Calculated properties

K2LiZnBr5 [Cmc2_1, #36] by r2SCAN+rVV10 → ΔEf -1.61 eV per atom
C7H19CoN12 [P-1, #2] by r2SCAN+rVV10 → ΔEf -0.02 eV per atom
CoWTeO6 [P2_12_12, #18] by r2SCAN+U+rVV10 → ΔEf -1.64 eV per atom
Ag4AuIn [Cmmm, #65] by r²SCAN → ΔEf -0.08 eV per atom
PdPoI2 [P2_1/m, #11] by r2SCAN+rVV10 → ΔEf -0.30 eV per atom
Na3CuSe2 [R-3c] by r2SCAN+rVV10 → ΔEf -0.96 eV per atom
Ni3SiP [Pmc2_1, #26] by r²SCAN → ΔEf -0.42 eV per atom
YRh2Sn [P4/mmm, #123] by r²SCAN → ΔEf -0.78 eV per atom
MnSc2Se2S2 [Cm, #8] by r²SCAN → ΔEf -1.76 eV per atom
K2ReBrCl6 [P1, #1] by r2SCAN+rVV10 → ΔEf -1.34 eV per atom
Sr3Cu4Sn4 [I-43m, #217] by r²SCAN → ΔEf -0.34 eV per atom
C12H12O6P2Pb [C2/c, #15] by r2SCAN+rVV10 → ΔEf -0.60 eV per atom
VW2Al [Ama2, #40] by r²SCAN → ΔEf -0.16 eV per atom
Sc2PtGe [P2_1/m, #11] by r²SCAN → ΔEf -1.14 eV per atom
CrVO4-type InPO4 [Cmcm] by r²SCAN → ΔEf -2.20 eV per atom
Mg5In3 [Fmmm, #69] by r²SCAN → ΔEf -0.12 eV per atom
InUBr5 [C2/c, #15] by r2SCAN+U → ΔEf -1.35 eV per atom
Ba2PdSn2 [C2/m, #12] by r²SCAN → ΔEf -0.76 eV per atom
PtCu2Zn [I-4m2, #119] by r²SCAN → ΔEf -0.31 eV per atom
LaRh2GaGe [I4mm, #107] by r²SCAN → ΔEf -0.95 eV per atom
LiAgPuO4 [Imma, #74] by r²SCAN → ΔEf -2.05 eV per atom
Mg2CoRuAs2 [Ibam, #72] by r²SCAN → ΔEf -0.40 eV per atom
NaSr4F10 [C2/m, #12] by r²SCAN → ΔEf -3.77 eV per atom
CuMg2TeO6 [P1] by r²SCAN → ΔEf -1.81 eV per atom
ordered Sr0.5Ca0.5Si [Amm2, #38] by r²SCAN → ΔEf -0.56 eV per atom
RbLiNpCl6 [P-31c, #163] by r2SCAN+U → ΔEf -2.16 eV per atom
VRuAu [P4/nmm, #129] by r²SCAN → ΔEf -0.15 eV per atom
Y2Pt9Cu [P4/mmm, #123] by r²SCAN → ΔEf -0.72 eV per atom
Ti3PdAl2 [Cmmm, #65] by r²SCAN → ΔEf -0.52 eV per atom
V12ZnAl3 [Pmmm, #47] by r²SCAN → ΔEf -0.13 eV per atom
MgInSn [I4mm, #107] by r²SCAN → ΔEf -0.01 eV per atom
U3Fe2Ge7 [Cmmm, #65] by r²SCAN → ΔEf -0.31 eV per atom